First-principles data

When C2N2Nb3Ti (space group No. 156) is calculated with DFT (r2SCAN), the lattice constant a is 2.997 Å and the lattice constant c is 22.59 Å.

When TiVO4 (titanium vanadium oxide) (space group No. 11) is calculated with DFT (PBEsol), the lattice constant a is 5.828 Å, the lattice constant b is 3.672 Å, the lattice constant c is 8.947 Å, the density is 2.825 g/cm³, the mean distance to the nearest neighbour is 1.789 Å and the β of the conventional cell is 91.50 °.

We ran DFT (PBE) on LuCoMnSi2 (lutetium cobalt manganese silicide) (space group No. 119) and found that its lattice constant a is 3.862 Å and its lattice constant c is 9.895 Å.

When the point defect C_N in WC-type NNb (biaxial ε∥ = -0.5% on (0001), 12.5% C) is calculated with DFT (PBE), the lattice constant a is 2.945 Å, the lattice constant c is 2.884 Å, the mean distance from the doped site to its 6 nearest neighbours is 2.226 Å and the change in volume per atom is -0.150 %.

When Si substituting for Al in In2GaAlO6 (space group R3) (1 in 4) is calculated with DFT (PBE), the lattice constant a is 5.279 Å, the lattice constant c is 13.79 Å, the mean distance from the doped site to its 6 nearest neighbours is 1.852 Å and the change in volume per atom is 0.474 %.

When the point defect Se_N (site 5 of 5) in ordered Hf0.25Zr0.75N (space group No. 2) (1 of 16 replaced) is calculated with DFT (PBEsol), the lattice constant a is 3.249 Å, the lattice constant b is 7.276 Å, the lattice constant c is 8.609 Å, the mean distance from the doped site to its 6 nearest neighbours is 2.518 Å and the change in volume per atom is 4.049 %.

We ran PBE+D3(BJ) on the point defect As_S in ordered In0.75Ga0.25Se0.75S0.25 (space group No. 156) (1 of 4 replaced) and found that its lattice constant a is 3.955 Å, its lattice constant c is 16.31 Å, its mean distance from the doped site to its 3 nearest neighbours is 2.595 Å and its change in volume per atom is 0.115 %.

We ran DFT (PBE) on the point defect Cd_Pd in Pd-Pt compound PdPt3 (space group No. 221) (25% Cd doping) and found that its lattice constant a is 3.978 Å, its mean distance from the doped site to its 12 nearest neighbours is 2.833 Å and its change in volume per atom is 1.552 %.

We ran DFT (PBE) on a sheet of CdZnCl4 and found that its lattice constant a is 3.746 Å, its lattice constant b is 6.526 Å, its mean distance to the nearest neighbour is 2.528 Å, its height between the outermost atoms is 2.842 Å and its mean distance from Cd to its 6 nearest neighbours is 2.652 Å.

When the point defect Zn_Al in Li-Al compound Li3Al2 (space group No. 166) (7.14% Zn doping) is calculated with DFT (PBEsol), the lattice constant a is 4.423 Å, the lattice constant c is 13.96 Å, the mean distance from the doped site to its 14 nearest neighbours is 2.885 Å and the change in volume per atom is -0.686 %.

When ordered Ge0.125Si0.875 (space group No. 160) is calculated with DFT (LDA), the lattice constant a is 3.843 Å and the lattice constant c is 37.61 Å.

We ran DFT (PBE) on the point defect P_Te (next to 3 Ge and 3 Sb) in a sheet of GeSbTe4Y (1 of 16 replaced) and found that its lattice constant a is 4.275 Å, its height between the outermost atoms is 10.81 Å, its mean distance from the doped site to its 6 nearest neighbours is 2.836 Å and its change in area per atom is -1.945 %.